ordered Y4Ge2.5Sn0.5 in I-4 by OFR2 → density of states within about 0.4 eV of the Fermi level 0.415 states/eV per atom